Crystal	Space group	Case	Method	Remark	Result
Si(110) with adsorbed H covering the rest of the surface	-	gain peak (mostly the antisymmetric stretch of H bonded to two Si) in the infrared difference spectrum (after less before, reacting groups only, field normal to the surface, 20 cm-1 line width) of the step SiH3* → SiH* + H2(g) (at two bonded surface atoms (Ge-SiH3 and Ge-H)), 1.3 nm² cell	r2SCAN+rVV10	the product may have lower forms	harm. freq. 1607 cm⁻¹
ordered Hf0.5Zr0.5O2	#7	oxygen self-interstitial neighboring an interstitial hydrogen atom (O_i–H_i), polar orthorhombic phase, Hf and Zr in alternate (001) planes, charge +1, at a 3-fold site of O, C1 symmetry, local vibrational mode: the 3rd highest of 4, a bend or wag of H across its bond to O	RPBE at r2SCAN's lattice	-	harm. freq. 937 cm⁻¹
amorphous SiO2 slab bearing 4.1 OH per square nanometer of surface	-	band of the scissor of CH2 bonded to C and N (mixed with the antisymmetric deformation of CH3 bonded to C; the lower in wavenumber of 2 such; one mode per cell) at the reacting site before the step O-H* + O-Hf(NEtMe)3* → (O)2Hf(NEtMe)2* + HNEtMe (earlier: Hf(NEtMe)4 binds at O-H and loses NEtMe as HNEtMe), 1.5 nm² cell	r2SCAN+rVV10	such values missed their lab check in r2SCAN+rVV10; one small patch, and a learned potential made the glass	harm. freq. 1462 cm⁻¹; harmonic wavenumber ν̃ of the deuterated analogue (D instead of H) 1060 cm⁻¹
diamond-cubic germanium	-	interstitial hydrogen atom neighboring a substitutional boron atom (H_i–B_Ge), at the measured lattice, charge 0, C3v symmetry, local vibrational mode: the 2nd highest of 4, 2-fold degenerate	HSE	-	ω_harm (64-site cell, 1 k-point) 611 cm⁻¹
monoclinic HfO2	P21/c	C on O's site next to In on Hf's site, charge +3, at a 3-fold site of O, C1 symmetry, local vibrational mode: the 2nd highest of 3	r²SCAN	its lab check passed, but had no case like this; the structure may be metastable in r2SCAN	harm. freq. 954 cm⁻¹; harmonic wavenumber ν̃ with the defect's carbon-12 atom replaced by carbon-13 929 cm⁻¹
hafnium orthosilicate (HfSiO4)	#141	interstitial hydrogen atom neighboring a hafnium-site vacancy (H_i–V_Hf), charge -1, C1 symmetry, local vibrational mode: the highest of 3 found about its light atoms, mainly a stretch of O-H	r²SCAN	further local modes may be missing	harm. freq. 3521 cm⁻¹; ω_harm (defect H → D) 2568 cm⁻¹; ω_harm (¹⁶O→¹⁸O, one O at 0.98 Å from defect H) 3510 cm⁻¹
4H-silicon carbide	#186	interstitial hydrogen atom neighboring an oxygen-on-carbon substitution (H_i–O_C), 4H polytype, charge -1, C1 symmetry, local vibrational mode: the 2nd highest of 4, a bend or wag of H across its bonds to Si and Si	PBEsol at r2SCAN's lattice	-	harm. freq. 1287 cm⁻¹
NH2/NH-terminated β-Si3N4(0001) (6.0 NH2 nm⁻², 6.0 NH nm⁻²)	-	band of the N-H stretch of hydrogen-bonded NH2 bonded to Si (one mode per cell) at the reacting site after the step N-H* + Hf(NEtMe)4 → N-Hf(NEtMe)3* + HNEtMe, 1.5 nm² cell	r2SCAN+rVV10	such values missed their lab check in r2SCAN+rVV10; the product may have lower forms	harm. freq. 3385 cm⁻¹; harmonic wavenumber ν̃ of the deuterated analogue (D instead of H) 2456 cm⁻¹